Computed values

compound; symmetry; case; method; energy of formation [eV]
VIr₇; Fm-3m, cubic; neutral Ir vacancy (next to 10 Ir and 2 V), Ir-rich environment, 32 atoms per supercell; PBEsol; 2.7
SrMg₂Rh; R3m, rhombohedral; neutral Rh-on-Mg antisite (site 2 of 2), vs. pure elements, 32 atoms/cell; r²SCAN; 0.3